Crystal & Symmetry & Method & Remark & Energy relative to the P4/mmm structure [meV/atom] \\
\hline
ordered PbS$_{0.5}$Te$_{0.5}$ & R-3m, rhombohedral & r²SCAN+rVV10 & doubtful: it includes the strain energy of another functional's geometry & -70.27 \\
FePt & R-3m, rhombohedral & DFT-LDA & doubtful: it includes the strain energy of another functional's geometry & 111.3 \\
CoNi & R-3m, rhombohedral & MEAM (force field) & - & -7.60 \\
Y2ZnIn & Fm-3m & DFT-LDA & doubtful: it includes the strain energy of another functional's geometry & 17.56 \\
USn & I41/amd & DFT-LDA & doubtful: it includes the strain energy of another functional's geometry & 13.06 \\
AuSn & Cmmm, orthorhombic & DFT-LDA & doubtful: it includes the strain energy of another functional's geometry & 3.55 \\
Au$_2$CoSn & Fm-3m, cubic & r2SCAN meta-GGA & not the ground state; doubtful & -29.56 \\
MgY2Ag & Fm-3m & WC & doubtful: it includes the strain energy of another functional's geometry & 44.62 \\
V$_6$MoFe & Cmmm, orthorhombic & LAK & doubtful: it includes the strain energy of another functional's geometry & -3.50 \\
CaPbSn$_2$O$_6$ & Pmm2, orthorhombic & SevenNet-l3i5 (machine-learned potential) & - & -25.39 \\